Simulation summary

P substituting for Te (site 4 of 5) in Ge6STe5 (P1) (1 in 10) was studied in PET-MAD-S 1.6 (machine-learned potential) (remark: doubtful), where its energy of substitution equals 0.59 eV.

The Sc_Ca defect (next to 12 Al and 4 Ca) in Ca-Y-Al compound Ca3YAl8 (No. 156) (substituted fraction x = 1/9) was studied in r2SCAN+D3(BJ), where its energy of substitution equals -0.26 eV.

Within HSE06+D3(BJ), Nb substituting for Ta in TaSn3SSe7 (P3m1) (1 in 4) is found to have an energy of substitution of -0.09 eV.

Within DFT-PBEsol, the Ge_Ag defect (site 1 of 2) in Ag3PS4 (No. 31) (substituted fraction x = 1/12) is found to have an energy of substitution of 0.95 eV.

Within r2SCAN+rVV10, the Ni_Zn defect (14-fold site) in Pd-Zn-Ga-Sn compound Pd4Zn2GaSn (No. 123) (substituted fraction x = 1/8) (remark: doubtful: it includes the strain energy of another functional's geometry) is found to have an energy of substitution of 0.49 eV.

Within DFT-r2SCAN, the Rh_Ru defect in B2 RuTi (No. 221) (substituted fraction x = 1/16) is found to have an energy of substitution of -0.02 eV.

The Ni_Co defect in Nb-V-Co compound NbVCo2 (No. 123) (substituted fraction x = 1/16) was studied in DFT-PBEsol, where its energy of substitution equals 0.12 eV.

Within BEEF-vdW, Ta substituting for Hf (site 3 of 4) in Hf4SSe3Te4 (Pm) (1 in 8) (remark: doubtful: it includes the strain energy of another functional's geometry) is found to have an energy of substitution of 2.03 eV.

The Cl_O defect (5-fold site) in Ba4Ir2O9 (barium iridium oxide) (No. 164) (substituted fraction x = 1/18) was studied in DFT-r2SCAN, where its energy of substitution equals 0.47 eV.

Within rev-vdW-DF2, the Zr_Rh defect in Rh (substituted fraction x = 1/27) (remark: doubtful: it includes the strain energy of another functional's geometry) is found to have an energy of substitution of -2.29 eV.

The Pb_Al defect (site 2 of 2) in Al2PSb (No. 26) (substituted fraction x = 1/16) was studied in DFT-HSE06 (remark: doubtful: it includes the strain energy of another functional's geometry), where its energy of substitution equals 1.87 eV.

Pd substituting for Rh in Y3IrRhPtZn3 (P3) (1 in 6) was studied in MACE-MPA-0 (machine-learned potential), where its energy of substitution equals -0.13 eV.

Within DFT-HSE06, the P_N defect (6-fold site) in CaTiN2 (calcium titanium nitride) (No. 59) (substituted fraction x = 1/16) (remark: doubtful: it includes the strain energy of another functional's geometry) is found to have an energy of substitution of 1.08 eV.

Within DFT-r2SCAN, the Zn_Pt defect in Mg-Y-Pt compound Mg5YPt (No. 63) (substituted fraction x = 1/6) is found to have an energy of substitution of 2.20 eV.

The Ga_Au defect in Au-Cu-Zn compound Au3Cu2Zn3 (No. 189) (substituted fraction x = 1/9) was studied in r2SCAN+SOC (remark: doubtful: the k-mesh, or the interpolation on it, may be too coarse), where its energy of substitution equals 0.33 eV.

Within DFT-HSE06, Nb substituting for Ti in TiCu2 (P6/mmm) (1 in 9) is found to have an energy of substitution of -0.03 eV.

The P_C defect in C2Mo3N2Ta (No. 187) (substituted fraction x = 1/8) was studied in MACE-MPA-0 (machine-learned potential), where its energy of substitution equals 0.08 eV.

Within DFT-HSE06, Al substituting for In in Ca2OsInO6 (P21/c) (1 in 4) (remark: not the ground state; doubtful: two programs disagree under PBEsol) is found to have an energy of substitution of -3.24 eV.

The Sn_Mg defect in GeLa2MgO6 (No. 148) (substituted fraction x = 1/4) was studied in DFT-HSE06, where its energy of substitution equals 6.89 eV.

Within DFT-PBEsol, the Cu_Pd defect in B20 AlPd (substituted fraction x = 1/16) (remark: doubtful) is found to have an energy of substitution of 1.17 eV.

Within DFT-r2SCAN, the W_Ti defect (12-fold site) in Ti6Ga2C (titanium gallium carbide) (No. 123) (substituted fraction x = 1/24) is found to have an energy of substitution of 0.49 eV.

Within DFT-PBEsol, the In_Zn defect in BeP4Si2Zn (No. 82) (substituted fraction x = 1/5) is found to have an energy of substitution of 1.33 eV.

The Br_Te defect (next to 3 Ba, 2 Ca and 1 Sr) in Ba2SrCaTe4 (barium strontium calcium telluride) (No. 10) (substituted fraction x = 1/16) was studied in vdW-DF-C09 (remark: doubtful: it includes the strain energy of another functional's geometry), where its energy of substitution equals -0.02 eV.

Cl substituting for S (site 3 of 3) in Zn5S3Te2 (R3m) (1 in 12) was studied in r2SCAN+D3(BJ), where its energy of substitution equals 1.61 eV.